Calculated properties

Q: What does r2SCAN+rVV10 give for Cs2BeCrSe4 in Fddd?
A: The energy above hull is 36 meV/atom, the cohesive energy is 3.57 eV/atom and the density is 4.27 g/cm³.

Q: What does r2SCAN+U+rVV10 give for geminite (CuHAsO4·H2O)?
A: The energy above hull is 0.0 meV/atom and the density is 3.73 g/cm³.
In experiments on CuHAsO4·H2O (P-1), the density is 3.7 g/cm³ (triclinic).